Computed values

Formula; Symmetry; Method; Elastic tensor component C12 [GPa]; Elastic tensor component C44 [GPa]; Maximum site-projected spin moment [μ_B]; Hill-averaged Poisson ratio; Polycrystalline longitudinal elastic wave velocity vl [km s⁻¹]; S-wave velocity of the polycrystalline material [km s⁻¹]
NdS; Fm-3m; r²SCAN; 66.32; 28.05; 2.997; 0.339; 5.247; 2.592